DFT results

[r2SCAN+rVV10] Cs3Cd2Cl4F3 (space group Imm2): m_h* along c = 0.69 m₀, hole effective mass along [100] = 5.7 m₀
[r2SCAN] BaLaIO6 (space group P312): hole effective mass in the ab plane = 1.6 m₀, m_h* along c = 3.1 m₀
[r2SCAN+rVV10] rhombohedral PbRb₂S₈U₃ (space group R3m, rhombohedral): hole effective mass in the ab plane = 7.1 m₀
[r2SCAN] ZrNb3(PO4)6 (space group R3): hole effective mass in the ab plane = 18 m₀, m_h* along c = 6.2 m₀
[r2SCAN+rVV10] monoclinic RbS₄SrV (space group P2₁/m, monoclinic): m*_h,b = 0.54 m₀, hole mass 5° off the a-axis = 2.9 m₀, effective hole mass along a direction tilted 5° from the normal to the a–b plane = 30 m₀
[r2SCAN+U] monoclinic Bi₄Mn₂Nb₄O₂₃Sr₄ (space group C2/m, monoclinic): [101] hole mass = 1.3 m₀, [101̄] hole mass = 2.9 m₀
[r2SCAN+rVV10] monoclinic C₁₀H₁₆O₄ (space group P2₁, monoclinic): m*_h,b = 6.6 m₀, hole mass 9° off [101] = 12 m₀, hole mass 2° off [101̄] = 40 m₀
[r2SCAN+U] hexagonal thulium orthoferrite (space group P6₃cm, hexagonal): hole effective mass in the ab plane = 5.0 m₀, m_h* along c = 2.6 m₀